Calculated properties

Q: What does DFT-PBE give for SrLaCr2As4 (P21/m)?
A: The total magnetic moment per atom is 0.00 μB per atom.